{"compound": "gaseous trimethylgallium (GaMe3)", "system": "Ga atom (bonded to 3 C), isolated molecule", "method": "r²SCAN on r²SCAN+rVV10 geometries", "Bader atomic charge q(Ga) in the electronic ground state [e]": 1.25, "Ga Bader charge (core-hole state, incl. hole charge) [e]": 1.52}
{"compound": "the gas-phase dissociation TaCl4(NEtMe)⁺ → TaCl4 + NEtMe⁺ (rearranged)", "method": "ωB97M-V//ωB97X-D3(BJ)", "remark": "not checked against measurements; the ion is at best metastable", "ΔE of dissociation at 0 K [eV]": -0.08}
{"compound": "N on O's site in amorphous In-Zn oxide (In:Zn = 5:1)", "system": "at an O site originally bonded to In at 2.06 Å, In at 2.13 Å, In at 2.24 Å", "method": "HSE", "remark": "a learned potential made the glass; not checked against measurements, and a related check on crystals missed; one site in one model; includes a lasting rearrangement of the glass", "(-1/+1) level relative to the valence band maximum [eV]": 2.07}
{"compound": "the gas-phase dissociative ionization e⁻ + InH2(hmds) → InH2 + hmds⁺ (rearranged) + 2 e⁻", "system": "hmds: bis(trimethylsilyl)amido", "method": "PBE0-D3(BJ)//ωB97X-D3(BJ)", "remark": "not checked against measurements", "thermochemical reaction threshold ΔE(0 K) [eV]": 8.98}
{"compound": "one selenium atom on free-standing single-layer hexagonal BN containing a single nitrogen vacancy", "system": "the relaxed defect's two sides differ, and one is called the upper, where it lands from above", "method": "r²SCAN+rVV10", "calculated zone-center energy gap in a periodic sheet of 71 atoms [eV]": 1.17}
{"compound": "hafnon (hafnium silicate)", "system": "phosphorus on the silicon site, minimum-energy configuration at every charge state", "method": "DD-r²SCAN", "remark": "not checked against measurements", "(-1/+1) level relative to the valence band maximum [eV]": 6.69, "dε(+1/-1)/dP, referenced to the VBM [meV/GPa]": 20, "pressure coefficient of the depth of the (+1/-1) charge transition level below the conduction band edge [meV/GPa]": 4}
{"compound": "the reaction Ru(cymene)(tmm)(g) + 2 (CH3)3CNH2(g) → Ru(s) + 10 C2H4(g) + 2 HCN(g)", "system": "cymene: p-cymene, tmm: trimethylenemethane", "method": "optB88-vdW//rev-vdW-DF2", "remark": "this method missed its lab check, putting depositions too far uphill", "ΔE_rxn (electronic) [eV]": 9.83, "Gibbs free energy of reaction at 200 °C and 1 bar partial pressure of each gas [eV]": 1.78, "Gibbs free energy of reaction at 300 °C and 1 bar partial pressure of each gas [eV]": 0.30, "Gibbs free energy of reaction at 400 °C and 1 bar partial pressure of each gas [eV]": -1.17}
{"compound": "single Na atom on Se-deficient freestanding monolayer 1T-PtSe2, with a closest pair of Se atoms removed from the top and bottom surfaces", "method": "HSE06+rVV10 on r²SCAN+rVV10 geometries", "remark": "the same calculation in r2SCAN+rVV10 missed its lab check", "binding energy at the most stable site, relative to the free atom (positive = bound) [eV]": 2.83, "energy at the penetration transition state, referenced to the free atom [eV]": -1.18, "lowest-energy-site energy with respect to an adatom on the pristine monolayer [eV]": -1.22, "energy of the penetration transition state referenced to the adatom on the pristine sheet [eV]": 0.43}